Cs2AgBiBr6 double perovskite by r2SCAN+D3 => K0 26 GPa; vs experimental value: bulk modulus 27.3 GPa
B1 BaSe by PBEsol => low-frequency dielectric constant 13.8; vs experimental value: static permittivity 10.7